When tetragonal AgGaO2 [I-42d, #122] is calculated with DFT (PBEsol) (remark: doubtful), the DOS within ~0.2 eV of E_F is 0.039 states/eV per atom.

Experimentally, Pt (Fm-3m) has a shear modulus of 61 GPa (fcc, commercial purity), a Young's modulus of 170 GPa (polycrystal, wire), a C11 of 346.7 GPa (single crystal, 300 K) and a C12 of 251 GPa (cubic, single crystal, 298 K). We ran revPBE on fcc Pt and found that its DOS within ~0.2 eV of E_F is 1.907 states/eV per atom, its average electron speed at the Fermi level is 4.046 10⁵ m/s, its Hill-averaged shear modulus G_H is 51.41 GPa, its modulus of elasticity (Hill average) is 143.8 GPa, its stiffness matrix element C11 is 293.1 GPa and its stiffness matrix element C12 is 209.3 GPa.

We ran RPBE on orthorhombic NbMo5 [Cmmm, #65] (biaxially strained by +1% in the (001) plane) and found that its DOS within ~0.2 eV of E_F is 0.543 states/eV per atom.

We ran r2SCAN meta-GGA on tetragonal Pb2HfTaO6 [P4/mmm, #123] and found that its DOS within ~0.2 eV of E_F is 0.364 states/eV per atom.

We ran DFT (PBE) on orthorhombic Sr2ZnBi2 [Ibam, #72] (remark: doubtful) and found that its DOS within ~0.2 eV of E_F is 0.082 states/eV per atom.

When MnRhHg2 [Fm-3m] (at 3 GPa) is calculated with DFT-LDA, the DOS within ~0.2 eV of E_F is 0.640 states/eV per atom, the average electron speed at the Fermi level is 4.583 10⁵ m/s, the electron spin polarization in an energy window around E_F is -24.13 % and the highest spin magnetic moment among all atomic sites is 3.499 μ_B.

When tetragonal Ta2WMo2 [I4mm, #107] (biaxially strained by -0.75% in the (001) plane) is calculated with r2SCAN meta-GGA, the DOS within ~0.2 eV of E_F is 0.480 states/eV per atom.

When trigonal MnFe2 [P-3m1, #164] ((0001) in-plane biaxial strain of -3%, no out-of-plane cell relaxation) is calculated with DFT (PBEsol), the DOS within ~0.2 eV of E_F is 1.153 states/eV per atom, the electron spin polarization in an energy window around E_F is 45.81 %, the highest spin magnetic moment among all atomic sites is 1.995 μ_B and the average of the two in-plane principal stresses (tension taken as positive) is -21.71 GPa.

When tetragonal HfTaSi2 [P4/mmm, #123] is calculated with DFT-LDA, the DOS within ~0.2 eV of E_F is 0.529 states/eV per atom, the average electron speed at the Fermi level is 4.768 10⁵ m/s, the Hill-averaged shear modulus G_H is 63.44 GPa, the modulus of elasticity (Hill average) is 167.6 GPa, the stiffness matrix element C11 is 238.6 GPa and the stiffness matrix element C12 is 185.7 GPa.

We ran DFT (PBEsol) on rock-salt NbC [Fm-3m] and found that its DOS within ~0.2 eV of E_F is 0.360 states/eV per atom and its average electron speed at the Fermi level is 8.206 10⁵ m/s.

We ran DFT (PBEsol) on Ti [Fm-3m] and found that its DOS within ~0.2 eV of E_F is 1.644 states/eV per atom, its average electron speed at the Fermi level is 3.561 10⁵ m/s and its energy relative to bcc is -46.94 meV per atom.

When trigonal ordered Ga0.75Al0.25As0.25Sb0.75 [P3m1, #156] (biaxially strained by -2% in the (10-10) plane) is calculated with DFT (PBE), the DOS within ~0.2 eV of E_F is 0.040 states/eV per atom, the E_strain is 7.999 meV per atom and the average of the two in-plane principal stresses (tension taken as positive) is -2.237 GPa.

When tetragonal NbNiAl2 [I-4m2, #119] ((001) in-plane biaxial strain of +3%, no out-of-plane cell relaxation) is calculated with DFT (PBEsol), the DOS within ~0.2 eV of E_F is 0.877 states/eV per atom, the E_strain is 26.41 meV per atom and the average of the two in-plane principal stresses (tension taken as positive) is 9.137 GPa.

When monoclinic IrCo4Ni2 [Cm, #8] (applied [100]–[010] shear of +5.4%) is calculated with DFT-LDA, the DOS within ~0.2 eV of E_F is 1.372 states/eV per atom, the electron spin polarization in an energy window around E_F is -26.80 %, the highest spin magnetic moment among all atomic sites is 1.552 μ_B, the E_strain is 10.22 meV per atom and the tangential stress is 5.652 GPa.

When trigonal PdAu3Cu [P3m1, #156] is calculated with rev-vdW-DF2, the DOS within ~0.2 eV of E_F is 0.338 states/eV per atom.

When 1T-PtSe2 [P-3m1] is calculated with DFT-LDA, the DOS within ~0.2 eV of E_F is 0.251 states/eV per atom.